First-principles data

compound & symmetry & case & method & remark & result \\
\hline
process e⁻ + C$_{2}$F$_{5}$CN → C$_{2}$F$_{5}$⁻ + CN (DEA, gas phase) & - & parent molecule: pentafluoropropionitrile & B2GP-PLYP-D3(BJ)//ωB97X-D3(BJ) & not checked against measurements & thermochemical threshold energy at 0 K 3.03 eV \\
amorphous Ga2O3 & - & Ga atom (bonded to 5 O; 2.51 Å from the defect) at interstitial H (charge -1; as a hydroxyl; nearest metals Ga at 2.4 Å, Ga at 2.5 Å, Ga at 2.5 Å, Ga at 2.6 Å and Ga at 2.9 Å) & DFT-r2SCAN & not checked against measurements; a learned potential made the glass; metals trap two of the electrons, and in HSE06 such forms are almost never as stable as charge +1; without the cell's charged background, about 0.2 eV higher per unit of positive charge; with the core hole its sign may differ & initial-state Ga 1s binding-energy shift (relative to its element's mean in the defect-free film) 0.05 eV; initial-state Ga 1s binding-energy shift (relative to the same atom without the defect) -0.03 eV \\
single Cu adatom on 1 ML pseudomorphic Rh/Ir(111) & - & - & r2SCAN+rVV10 & the program warned about an electronic state; the added element's arrangement is assumed & distance to the nearest Rh atom (at the easiest hop's saddle) 2.41 Å; height above the clean surface's outermost atom (at the easiest hop's saddle) 1.94 Å; Bader charge (at the easiest hop's saddle) 0.17 e; magnitude of its Hirshfeld spin moment (at the easiest hop's saddle) 0.00 μB \\
substitutional F at the Ni site 0.5 Å below the Ni/Si-terminated NiSi(111) surface & - & F relaxes to an off-site position, axes chosen so that b < a < c & rev-vdW-DF2 & this method missed its lab check on pure metals; a host atom moved far off its site; metastable, as the impurity lies lower away from the site & substitution energy (F taken from gaseous HF minus ½ H2, Ni returned to ferromagnetic solid Ni) 0.27 eV; segregation energy (from the like site 4.0 Å deep, negative if this site is favored) -2.78 eV \\
an isolated pair of neutral He and Tl atoms & - & lowest electronic state found, classical scattering by the repulsive part of the potential, by centre-of-mass energy & scalar-relativistic PBE0 & not checked against measurements & momentum-transfer cross section (at 100 eV) 1.92 Å²; momentum-transfer cross section (at 300 eV) 0.984 Å²; momentum-transfer cross section (at 1000 eV) 0.422 Å²; momentum-transfer cross section (at 3000 eV) 0.168 Å² \\
pre-reactive complex in the gas-phase reaction of MoO$_{2}$Br$_{2}$ with Si(NH$_{2}$)$_{4}$ to give MoO(OSi(NH$_{2}$)$_{3}$)(NH$_{2}$)Br$_{2}$ & - & singlet; second reactant: a molecular model of an amino group; surface modeled: silicon nitride & PW6B95-D3(BJ)//ωB97X-D3(BJ) & not checked against measurements & enthalpy at 298 K relative to the separated reactants -106.7 kJ/mol \\
SiC & F-43m & C vacancy at the Si core of the Lomer edge dislocation, Burgers vector 1/2⟨110⟩, line along ⟨110⟩, glide plane (001), core structure: 5/7 ring, one defect per 12.3 Å of line & HSE06 on r2SCAN geometries & the same calculation in r2SCAN missed its lab check in Si; the crystal between the cell's cores is strongly sheared & binding energy to the dislocation (positive if they attract, Fermi level 0.34 eV above the valence band) 1.54 eV; binding energy to the dislocation (positive if they attract, Fermi level 2.18 eV above the valence band) 2.27 eV \\
clean (110)-oriented RuAl surface & - & C atom (bonded to O and Cr, and to 2 Ru and Al of the surface; one of 4 alike) of intact adsorbed Cr(CO)6, adsorbate coverage of 1.00 per nm² & PBEsol ΔSCF on r2SCAN+rVV10 geometries & not checked against measurements; at best metastable, as a reacted form is lower & core-level C 1s binding-energy shift (relative to C bonded to O and Cr in gaseous Cr(CO)6, after adding the adsorbate-free surface's work function) -3.29 eV \\
(0001) surface of β-Si$_{3}$N$_{4}$ with NH$_{2}$ and NH coverages of 6.0 and 6.0 nm⁻² & - & Hf atom (bonded to 4 O, and to N of the surface) of intact adsorbed Hf(OMe)4, adsorbate coverage of 0.67 per nm² & PBEsol ΔSCF on r2SCAN+rVV10 geometries & not checked against measurements; less sure for a transition metal in a compound & core-level Hf 4f7/2 binding-energy shift (relative to Hf bonded to 4 O in gaseous Hf(OMe)4) -1.35 eV \\
Pd on S's site in free-standing monolayer PdS2 (pentagonal) & - & - & r2SCAN+rVV10 + spin-orbit coupling & such values missed their lab check & transition level above valence band (0/-1) 1.69 eV; transition level below conduction band (0/-1) -0.28 eV; transition level relative to the vacuum level (0/-1) -4.05 eV \\
gas-phase reaction Ca(NMe2)2 → Ca(NMe2) + NMe2 & - & - & CCSD(T)//PBE0-D3(BJ) & not checked against measurements & bond dissociation enthalpy at 298 K 263.5 kJ/mol \\
dissociation of adsorbed MoOBr$_{3}$ into adsorbed MoOBr$_{2}$ and Br on C-precovered Mo(110) (8.9 C atoms per nm²) & - & in-plane cell area 1.12 nm² & harmonic transition-state theory on rev-vdW-DF2 & this method missed its lab check on clean surfaces' barriers; the surface itself rearranges; the layer rearranges into a higher form than its reference, and a lower one may exist; an adsorbed state may be short-lived; the layer rearranges into a lower form than its reference; the layer has a lower arrangement that the search missed; may include a further rebuilding of the surface & log10 of the backward rate constant in s⁻¹ (300 °C, per site at unit coverages) 2.3 \\
thermal ALD of TiSi2 on Si-terminated C54-TiSi2(111) from TiCpCl3, then SiH2I2 & - & doses: 10 Pa for 2 s then 100 Pa for 10 s, with 5 s purges & a mean-field microkinetic model on rev-vdW-DF2 (worse than guessing on published processes) & this model missed its lab check; the model has no sink for the precursor's carbon, so any that stays limits growth; saturation is unsure, as dense layers rebuild the surface; no growth of TiSi2, with solid SiC favoured; that may be false, as this functional puts deposition too far uphill & net Si growth per cycle (100 °C) 0.00 atoms/nm²; net Ti growth per cycle (100 °C) 0.00 atoms/nm²; net Si growth per cycle (200 °C) 0.00 atoms/nm²; net Ti growth per cycle (200 °C) 0.00 atoms/nm² \\
amorphous InGaZnO4 with 6.9 OH per nm² & - & C atom (in C4H10Al; bonded to 3 H and C; C-C 1.53 Å) of reacted AlEt3 (split into C4H10Al (on O) and C2H5 (on Ga)), coverage 0.86 per nm² & HSE06 ΔSCF on r2SCAN+rVV10 geometries & not checked against measurements; one small patch, and a learned potential made the glass; the surface is metastable, as it has a lower form; other products may be lower & core-level C 1s binding-energy shift (relative to C bonded to 3 H and C in gaseous AlEt3) -0.93 eV \\
unimolecular decomposition AuBr$_{3}$⁻ → Br⁻ + AuBr$_{2}$ in vacuum & - & - & ωB97M-V//ωB97X-D3(BJ) & not checked against measurements & dissociation energy at 0 K 2.13 eV \\
V_O containing one H in amorphous In_3Ga_1Zn_2O_x & - & - & DFT-HSE06 & a learned potential made the glass; not checked against measurements; the RPA puts such levels lower in energy; leaves out sites that trap nothing; some of its traps are shallow in r2SCAN, and may ionise in a larger cell & standard deviation over sites of the transition level (+1/-1) 0.31 eV; standard deviation over sites of the transition level (+1/-1, after any downhill hop at each charge) 0.24 eV \\
solid HfBr4 & - & molecular crystal, space group Pa-3, 8 formula units per primitive cell, hypothetical packing copied from the Ti analogue & r2SCAN+rVV10//rev-vdW-DF2 & the same calculation in rev-vdW-DF2 missed its lab check on differences between like compounds; melting and decomposition are ignored; the real compound may be bridged, and far less volatile & log10 of the vapor pressure in Pa (-50 °C) 0.0; log10 of the vapor pressure in Pa (0 °C) 2.5; log10 of the vapor pressure in Pa (25 °C) 3.4; log10 of the vapor pressure in Pa (50 °C) 4.2; sublimation temperature at a vapor pressure of 1 Torr 264 K \\
H-terminated Si(110) (apart from the reaction site) & - & band of the bend of GeH bonded to Ge and two Si (2 modes per cell) at the reacting site after the step Si2H6(g) → Si2H5* + H* (at two bonded surface atoms (bare Ge and bare Ge)), in-plane cell area of 1.3 nm² & DFT-PBEsol & not checked against measurements; the product may have lower forms & infrared intensity (per cell, field normal to the surface) 0.8 km/mol \\
SiCH3(ads) on CoSi(100) with Co/Si termination & - & - & RPBE//rev-vdW-DF2 & the same calculation in rev-vdW-DF2 missed its lab check & formation energy (against CH4(g), SiH4(g) and H2(g)) 0.21 eV \\
Ru(0001) with a 0.25 ML p(2×2) O overlayer in hcp hollow sites & - & reaction MoO2Cl2 → MoO2Cl* + Cl* (dissociative adsorption), A = 1.01 nm² per surface cell & RPBE//r2SCAN+rVV10 & not checked against measurements; the path was followed in a higher electronic state & adsorption energy before reaction (negative if bound) -0.09 eV \\
bare Cu(100) & - & ordered monolayer of the phosphonic acid C12H11O3P (R-PO(OH)2 → RPO3H* + ½ H2, R = biphenyl-4-yl), 4.51 molecules per nm², 2 per cell & BEEF-vdW on rev-vdW-DF2 geometries & not checked against measurements & reaction energy per molecule (from the uncoated surface and the gas, negative if favourable) -1.66 eV; work function of the uncoated surface 4.73 eV \\
FeSi-type RuSi & P2$_{1}$3 & $\mathrm{Cr_{i}}$ center, under the most favourable growth conditions for the dopant, Δμ_Cr = -0.02 eV relative to the elemental phase & r2SCAN with HSE06 band edges & an unsure finite-size correction; a lower state may be missing; not checked against measurements & formation energy with Fermi level at valence band top (charge +4) 4.22 eV; formation energy with Fermi level at valence band top (charge +3) 4.26 eV; formation energy with Fermi level at valence band top (charge +2) 4.63 eV; formation energy with Fermi level in mid gap 5.37 eV \\
CF adsorbed on amorphous HfO2 with 6.7 OH per nm² & - & coverage 0.84 per nm², reacted: split into CO (with O from the surface, on Hf) and F (on Hf), 1 C-F bond opened & r2SCAN+rVV10 & not checked against measurements; one small patch, and a learned potential made the glass; other products may be lower & reactive adsorption energy from the gas (negative if exothermic) -3.25 eV \\
a-MoO$_{3}$ with 4.1 OH/nm² (Mo native oxide model) & - & reaction O-[C3H9Si]* + HfCl4 → O-HfCl3* + [C3H9Si]Cl at a full inhibitor layer of (dimethylamino)trimethylsilane (bound by SiMe3(NMe2) + H* → SiC3H9* + C2H7N; 2.7 per nm²), less one molecule per cell,, A = 1.46 nm² per cell & optB88-vdW//r2SCAN+rVV10 & not checked against measurements; one patch of a glass that a learned potential made & transition-state energy (relative to the separated reactants) 0.45 eV; activation barrier (from the adsorbed state) 1.73 eV; reaction energy (from the separated reactants to the adsorbed products) -0.79 eV; reaction energy (from the separated reactants to the separated products) 0.04 eV \\
clean (0001)-oriented α-Al$_{2}$O$_{3}$ surface & - & surface Al atom (bonded to 5 O; 1.5 Å below the adsorbate-free surface's top heavy atom) beside reacted SiI4 (split into I3Si (on Al and O) and I (on Al)), adsorbate coverage of 0.73 per nm² & PBEsol ΔSCF on r2SCAN+rVV10 geometries & its lab check passed, but had no case like this; its calibration, in a metal, may not carry over; other products may be lower & core-level Al 2p3/2 binding energy (from the vacuum level of the adsorbate-free surface, calibrated to one measured line) 78.86 eV \\
bare tungsten(110) & - & reaction Hf(NMe2)4 → C8H23HfN4* + H* (by C-H scission; Hf(NMe2)4 = tetrakis(dimethylamido)hafnium) at a full inhibitor layer of benzaldehyde (bound by benzaldehyde → C7H5O* + ½ H2; 2.0 per nm²), A = 1.48 nm², P = 10 Pa & transition-state theory on r2SCAN+rVV10 & not checked against measurements; assumes that the H is carried off; with estimated vibrations & log10 of the net rate per site in s⁻¹, ignoring competing reactions (150 °C) -0.3; log10 of the net rate per site in s⁻¹, ignoring competing reactions (250 °C) -1.5; log10 of the net rate per site in s⁻¹, ignoring competing reactions (350 °C) -2.4 \\
amorphous In-Ga-O with In:Ga = 2:1 & - & In atom (bonded to 6 O; 3.86 Å from the defect) at an O vacancy holding one H (charge +1; as H on metal; the missing O was bonded to 2 In and 1 Ga; nearest metals In at 1.9 Å, In at 2.1 Å, Ga at 2.6 Å, Ga at 3.1 Å and Ga at 3.3 Å) & DFT-r2SCAN & not checked against measurements; a learned potential made the glass; without the cell's charged background, about 0.2 eV higher per unit of positive charge; with the core hole its sign may differ & initial-state In 1s binding-energy shift (relative to its element's mean in the defect-free film) -0.38 eV; initial-state In 1s binding-energy shift (relative to the same atom without the defect) -0.01 eV \\
amorphous In-Ga-O with In:Ga = 3:1 & - & O atom (neighbours Ga at 1.84 Å (which has 3 O), Ga at 1.95 Å (4 O), In at 2.20 Å (6 O); 2.4 Å from the defect) at an O vacancy holding one H (charge +1; as H on metal; the missing O was bonded to 1 In and 2 Ga; nearest metals Ga at 1.8 Å, Ga at 2.2 Å, In at 2.3 Å, In at 3.2 Å and Ga at 3.2 Å) & LAK on r2SCAN geometries & such values missed their lab check; a learned potential made the glass & quadrupole coupling C_Q of ¹⁷O 3.80 MHz; field-gradient asymmetry η 0.61 \\
gas-phase dissociative electron attachment e⁻ + Ga(C5Me5)Me → GaMe + C5Me5⁻ & - & - & r2SCAN-D4//ωB97X-D3(BJ) & not checked against measurements & thermochemical threshold energy at 0 K -0.01 eV \\
gas-phase ion-pair formation e⁻ + GaMe(SH) → Ga(SH)⁺ + CH3⁻ + e⁻ & - & - & ωB97M-V//ωB97X-D3(BJ) & not checked against measurements & thermochemical threshold energy at 0 K 9.95 eV \\
Mg-Si co-doped wurtzite GaN with 4.17% Mg and 4.17% Si on the cation sites & - & zero stress, one Ga$_{44}$Mg$_{2}$Si$_{2}$N$_{48}$ SQS supercell, best unconstrained minimum-energy path found for switching 48 f.u. & r2SCAN+rVV10 & - & volume per cation site (at the transition state) 23.06 Å³; c/a ratio (at the transition state) 1.645; computed band gap (at the transition state) 2.1 eV \\
gaseous Ru(PH3)⁻ & - & doublet, anion of: (phosphine)ruthenium & ωB97X-D3(BJ) & a ground state's spin is unsure & Ru-P distance 2.113 Å \\